DFT results

Formula; Symmetry; Functional; net magnetic moment μ [μB/atom]
Ag2ZnGeTe4; I-4, no. 82; HSE06; 0.00